amorphous SiO2 with 4.1 OH per nm², O atom (in a molecule with no bond to the surface; bonded to H and C; donating an H bond to O) of intact adsorbed HCOOH, coverage 0.69 per nm²
functional: HSE06 ΔSCF on r2SCAN+rVV10 geometries
remark: not checked against measurements; one small patch, and a learned potential made the glass; the surface is metastable, as it has a lower form
binding-energy shift ΔEb of the O 1s photoemission peak, taking O attached to both H and C in gas-phase HCOOH as zero: -0.68 eV

gas-phase reaction SiHMe(OEt)2 + HF → SiHMeF(OEt) + EtOH
functional: CCSD(T)//PBE0-D3(BJ)
remark: not checked against measurements; the barrier from the reactants' complex may be much higher
one-step enthalpic barrier at 298 K, measured from the isolated reactants: 54.5 kJ/mol

HfSiO4 in I41/amd, vacancy of Hf, charge +2, spin 1, about C2 symmetry, nucleus: Hf with 8 O at 2.11 to 2.29 Å, 4.23 Å from the atom with the most spin, mean of 2 alike
functional: DD-PBE0 on HSE06 geometries
remark: the state is in doubt; the isotropic part lacks core polarization
isotropic hyperfine coupling constant of ¹⁷⁷Hf: -0.59 MHz
axial hyperfine constant b of hafnium-177 with A∥ = a + 2b: 0.06 MHz

initially unpassivated molybdenum (100) surface with nitrogen adsorbed to an areal density of 1.3 atoms/nm², removal of one surface atom as Mo(g), 0.79 nm² supercell
functional: rev-vdW-DF2//r2SCAN+rVV10
remark: not checked against measurements; an upper bound; r2SCAN+rVV10's magnetism here may be an artefact
lowest-energy removal cost among the sites examined, any ligands taken off the surface: 7.17 eV

CsCl-type RhZn, r2SCAN lattice parameters and atomic positions
functional: r2SCAN with spin–orbit coupling + Boltzmann transport with a constant relaxation time
remark: the same calculation in r2SCAN missed its lab check on Hall coefficients for a constant mean free path
ordinary RH at 295 K (low-field limit, negative if electron-like): 1.49 ×10⁻¹⁰ m³/C

the reaction SiHF2* → SiHF* + F* on Si-terminated NbSi2(10-12)
functional: harmonic transition-state theory on optB88-vdW//rev-vdW-DF2
remark: the same calculation in rev-vdW-DF2 missed its lab check on barriers; the surface itself rearranges
log10 of the site-normalized backward rate constant in s⁻¹ at unit coverages, 300 °C: 8.2

amorphous indium gallium oxide with an atomic In:Ga ratio of 3:1, In atom (with a share of the trapped electrons; neighbours O at 2.11, 2.12, 2.17 and 2.19 Å; nearest metal Ga at 2.91 Å; 2.16 Å from the defect) at an O vacancy (charge 0; the missing O was bonded to 2 In and 1 Ga; nearest metals Ga at 1.6 Å, In at 2.2 Å, In at 2.6 Å, Ga at 3.0 Å and In at 3.6 Å)
functional: r²SCAN
remark: not checked against measurements; a learned potential made the glass; with the core hole its sign may differ
initial-state ΔBE(In 1s) vs. the In mean in the defect-free film: 0.11 eV
initial-state In 1s core-level shift (CLS) from the same atom's binding energy in the pristine structure: -0.02 eV

gaseous C2H4, name: ethylene
functional: binary-encounter-Bethe (BEB) theory on Hartree-Fock orbitals with an ωB97M-V threshold
remark: not checked against measurements
σ_ion (total, electron impact, 100 eV): 4.99 Å²
σ_ion (total, electron impact, 200 eV): 3.93 Å²
σ_ion (total, electron impact, 500 eV): 2.29 Å²
σ_ion (total, electron impact, 1000 eV): 1.39 Å²

gas-phase electron-impact dissociative ionization SnH2Cl2 + e⁻ → H⁺ + SnHCl2 + 2e⁻
functional: ωB97M-V//ωB97X-D3(BJ)
remark: not checked against measurements
minimum energy thermochemically required for the reaction at 0 K: 16.49 eV

a-Al2O3 with an OH site density of 7.2 sites/nm², inhibitor layer of butyltrihydroxysilane (bound by Si(nBu)(OH)3 + OH* → SiC4H11O3* + H2O), surface cell area 1.11 nm², 0.9 molecules nm⁻²
functional: r2SCAN+rVV10
remark: one patch of a glass that a learned potential made; sensitive to the site; the slab has a lower form
slab highest occupied molecular orbital (HOMO) energy, E − E_vac: -6.75 eV
conduction-band edge of the slab with respect to the vacuum level: -2.11 eV

gaseous BF
functional: ωB97M-V//PBE0-D3(BJ)
ground-state spin multiplicity (2S+1): 1

a single Ir adatom on bare InP(110)
functional: r2SCAN+rVV10
remark: the adatom is metastable, as it's lower once it enters or rearranges the surface; it lies within the top layers, so is no ordinary adatom
minimum adatom–P distance in the ground-state adsorption geometry: 2.38 Å
adatom z coordinate at its ground-state site, with the clean surface's topmost atom at z = 0: -0.52 Å
Bader charge at the lowest-energy site: -0.44 e
unsigned Hirshfeld spin moment of the adatom in its ground-state adsorption site: 0.36 μ_B